As4Mg (P41212, No. 92), T/K = 300 by r2SCAN => frequency below which heat is carried in 100 nm grains (50%) 52 cm-1, frequency below which heat is carried in 100 nm grains (90%) 98 cm-1
niobium oxide tribromide (P-421m, No. 113), T/K = 600 by r²SCAN+rVV10 => frequency below which heat is carried in 100 nm grains (50%) 653 cm-1, frequency below which heat is carried in 100 nm grains (90%) 823 cm-1
Rb2CaP2O6 (R-3m), at 600 K by r2SCAN => frequency below which heat is carried in 100 nm grains (50%) 89 cm-1, frequency below which heat is carried in 100 nm grains (90%) 515 cm-1
AuGeSc (F-43m, No. 216), T/K = 600 by r2SCAN => frequency below which heat is carried in 100 nm grains (50%) 49 cm-1, frequency below which heat is carried in 100 nm grains (90%) 86 cm-1
magnesium gallium sulfide (R-3m, No. 166), T/K = 300 by r²SCAN+rVV10 => frequency below which heat is carried in 100 nm grains (50%) 92 cm-1, frequency below which heat is carried in 100 nm grains (90%) 147 cm-1
Mg2SiSe4 (Pnma), at 300 K by r2SCAN => frequency below which heat is carried in 100 nm grains (50%) 54 cm-1, frequency below which heat is carried in 100 nm grains (90%) 125 cm-1
discandium trisulfide (Pnma, No. 62), T/K = 300 by r2SCAN => frequency below which heat is carried in 100 nm grains (50%) 82 cm-1, frequency below which heat is carried in 100 nm grains (90%) 305 cm-1
Ga2Se2Te (Cc, No. 9), T/K = 600 by r²SCAN+rVV10 => frequency below which heat is carried in 100 nm grains (50%) 34 cm-1, frequency below which heat is carried in 100 nm grains (90%) 87 cm-1
Mg3MoN4 (Pmn21, No. 31), T/K = 300 by r2SCAN => frequency below which heat is carried in 100 nm grains (50%) 131 cm-1, frequency below which heat is carried in 100 nm grains (90%) 278 cm-1
CaOSeZn (P63mc, No. 186), T/K = 300 by r2SCAN => frequency below which heat is carried in 100 nm grains (50%) 77 cm-1, frequency below which heat is carried in 100 nm grains (90%) 237 cm-1
silicon(IV) selenide (P21/c, No. 14), T/K = 300 by r²SCAN+rVV10 => frequency below which heat is carried in 100 nm grains (50%) 36 cm-1, frequency below which heat is carried in 100 nm grains (90%) 161 cm-1
AsCaO6Ta (P-31c, No. 163), T/K = 600 by r2SCAN => frequency below which heat is carried in 100 nm grains (50%) 72 cm-1, frequency below which heat is carried in 100 nm grains (90%) 213 cm-1
BaBi2O6 (P-31m, No. 162), T/K = 600 by r2SCAN => frequency below which heat is carried in 100 nm grains (50%) 53 cm-1, frequency below which heat is carried in 100 nm grains (90%) 217 cm-1
YCuHfS4 (Imma), at 300 K by r2SCAN => frequency below which heat is carried in 100 nm grains (50%) 47 cm-1, frequency below which heat is carried in 100 nm grains (90%) 187 cm-1
As4Cd2Sn (Pnma, No. 62), T/K = 600 by r²SCAN+rVV10 => frequency below which heat is carried in 100 nm grains (50%) 29 cm-1, frequency below which heat is carried in 100 nm grains (90%) 78 cm-1
Ru3Sb2Zr2 (R3m, No. 160), T/K = 600 by r2SCAN => frequency below which heat is carried in 100 nm grains (50%) 98 cm-1, frequency below which heat is carried in 100 nm grains (90%) 178 cm-1
AuF6Pd (P-1, No. 2), T/K = 300 by r²SCAN+rVV10 => frequency below which heat is carried in 100 nm grains (50%) 53 cm-1, frequency below which heat is carried in 100 nm grains (90%) 283 cm-1
Ni3Sb4Zr3 (I-43d, No. 220), T/K = 600 by r2SCAN => frequency below which heat is carried in 100 nm grains (50%) 63 cm-1, frequency below which heat is carried in 100 nm grains (90%) 136 cm-1
CrPS3Se (C2/m, No. 12), T/K = 300 by r²SCAN+rVV10 => frequency below which heat is carried in 100 nm grains (50%) 61 cm-1, frequency below which heat is carried in 100 nm grains (90%) 153 cm-1
Ga4MgMnSe8 (P-4, No. 81), T/K = 300 by r²SCAN+rVV10 => frequency below which heat is carried in 100 nm grains (50%) 46 cm-1, frequency below which heat is carried in 100 nm grains (90%) 92 cm-1
Li3MnN3Sr (R-3, No. 148), T/K = 300 by r2SCAN => frequency below which heat is carried in 100 nm grains (50%) 75 cm-1, frequency below which heat is carried in 100 nm grains (90%) 212 cm-1
SCOC (I4/mmm, No. 139), T/K = 300 by r2SCAN => frequency below which heat is carried in 100 nm grains (50%) 94 cm-1, frequency below which heat is carried in 100 nm grains (90%) 266 cm-1
AgInMn2S4 (I-42m, No. 121), T/K = 300 by r2SCAN => frequency below which heat is carried in 100 nm grains (50%) 46 cm-1, frequency below which heat is carried in 100 nm grains (90%) 126 cm-1
barium aluminum niobate (Fm-3m, No. 225), T/K = 600 by r2SCAN => frequency below which heat is carried in 100 nm grains (50%) 99 cm-1, frequency below which heat is carried in 100 nm grains (90%) 343 cm-1
O15Sr5Ta4 (P-3c1, No. 165), T/K = 600 by r2SCAN => frequency below which heat is carried in 100 nm grains (50%) 75 cm-1, frequency below which heat is carried in 100 nm grains (90%) 299 cm-1
AsMnO6Pt (C2/c, No. 15), T/K = 600 by r²SCAN+U => frequency below which heat is carried in 100 nm grains (50%) 92 cm-1, frequency below which heat is carried in 100 nm grains (90%) 234 cm-1
MnO7Si2Sr2 melilite, T/K = 300 by r²SCAN+U => frequency below which heat is carried in 100 nm grains (50%) 56 cm-1, frequency below which heat is carried in 100 nm grains (90%) 242 cm-1
N6Sc5Y (C2/m, No. 12), T/K = 600 by r2SCAN => frequency below which heat is carried in 100 nm grains (50%) 132 cm-1, frequency below which heat is carried in 100 nm grains (90%) 354 cm-1
CaO6Sr2W (P21/c, No. 14), T/K = 300 by r2SCAN => frequency below which heat is carried in 100 nm grains (50%) 65 cm-1, frequency below which heat is carried in 100 nm grains (90%) 246 cm-1
AsPSiZn (I212121, No. 24), T/K = 300 by r2SCAN => frequency below which heat is carried in 100 nm grains (50%) 72 cm-1, frequency below which heat is carried in 100 nm grains (90%) 169 cm-1
dilithium oxide (P42/mnm, No. 136), T/K = 600 by r2SCAN => frequency below which heat is carried in 100 nm grains (50%) 211 cm-1, frequency below which heat is carried in 100 nm grains (90%) 401 cm-1
zinc tungsten oxide (C2/c, No. 15), T/K = 300 by r²SCAN+rVV10 => frequency below which heat is carried in 100 nm grains (50%) 68 cm-1, frequency below which heat is carried in 100 nm grains (90%) 275 cm-1